| Formula | Space group | System | Theory | Remark | Result |
|---|---|---|---|---|---|
| silver bismuth telluride (AgBiTe2) | R-3m | - | G0W0 from r2SCAN | - | τ_e at 2 eV (G₀W₀) 32.7 fs; G₀W₀ IMFP for 2 eV electrons 23.9 nm; G₀W₀ IMFP for 5 eV electrons 2.8 nm; inelastic lifetime τ of 2 eV holes in the G0W0 approximation 25.3 fs; inelastic mean free path (IMFP) of 2 eV holes from G₀W₀ 18.6 nm |
| CaCu3Sn4O12 | Im-3 | start: r²SCAN | DFT (r2SCAN) | - | starting DFT (r2SCAN) gap for G0W0 1.73 eV |
| YB6 | Pm-3m | - | r2SCAN | - | charge-current spin polarization P_j (majority spin positive) 0.00 %; minimum plasma frequency over all directions 5.90 eV; max. eigenvalue of the ω_p tensor 5.90 eV; ρλ 15.7 10⁻¹⁶ Ω m²; resistivity times electron mean free path along the axis where the product is smallest 15.7 10⁻¹⁶ Ω m²; resistivity × electron MFP, worst axis 15.7 10⁻¹⁶ Ω m² |
| Ag2MgSiTe4 | I-42m | (001) slab | r2SCAN | may be polar | γ_surf 0.74 J m⁻² |